Simulation summary

crystal; space group; system; theory; remark; result
Nb2Mo2O11; R-3m; W substituting for Mo, 1 in 4; rVV10; -; energy of substitution -0.59 eV
Fe2Pt3Ni(110) surface; No. 123; 7.6 Å thick; GGA-PBEsol; -; "DOS within ~0.2 eV of EF 1.236 states/eV per atom; spin polarization near EF -49.36 %; largest on-site spin moment 3.137 μB"
Lu2MnSe4 spinel; -; -; r²SCAN; -; largest on-site spin moment 4.486 μB
CaNiRuGe2; No. 119; Cu substituting for Ru, 1-in-5 replacement; HSE12s; -; DOS within ~0.4 eV of EF 0.302 states/eV per atom
Nb2TiVO8; Imm2; -; GGA-PBEsol; -; magnetization M 0.24 μB/atom
InGaSe3; Cmc21; -; PET-OMat-S+D3(BJ) (machine-learned potential); -; bulk modulus B0 34 GPa
VMo2B2; No. 127; -; GGA-PBEsol; -; lowest optical phonon frequency at Γ (imaginary shown as negative) 144.1 cm-1
GeSe; No. 166; freestanding sheet, 1-layer-thick film; r2SCAN+rVV10; -; "average nearest-neighbor distance 2.529 Å; out-of-plane distance between the outermost atoms 1.430 Å; cell length a 3.614 Å"
BiSb5SeTe8; No. 8; freestanding sheet, 2 monolayers; HSE06+D3; doubtful; ionization potential 4.96 eV
Ga3AlSiO8; Cm; -; r2SCAN+D3(BJ); -; "calculated largest gap near EF 3.854 eV; calculated HOMO-LUMO energy gap ΔEHL 3.854 eV"
La2Mo2C3; C2/m; -; BEEF-vdW; -; calculated band gap 0.00 eV
Y3Ru2Zn(110) surface; No. 123; 4.8 Å thick; r2SCAN+SOC; doubtful; DOS within ~0.2 eV of EF 0.986 states/eV per atom
Cd2SeTe; No. 26; -; r²SCAN; -; formation energy from the elements -0.65 eV/atom
ScCoIn5; No. 123; Fe substituting for Co, 1-in-4 replacement; PET-OMat-S (machine-learned potential); -; energy of substitution 0.54 eV
CaRuGa2; R-3m; (11-20) surface, 10.5 Å film; r²SCAN; -; DOS within ~0.2 eV of EF 0.481 states/eV per atom
YSc4In3N8; No. 10; -; HSE; -; "calculated largest gap near EF 2.141 eV; calculated HOMO-LUMO energy gap ΔEHL 2.141 eV"